Calculated properties

| crystal | symmetry | functional | net magnetization [Bohr magnetons per atom] |
|---|---|---|---|
| HfRaSe3 | P6_3/mmc, No. 194 | r2SCAN+rVV10 | 0.00 |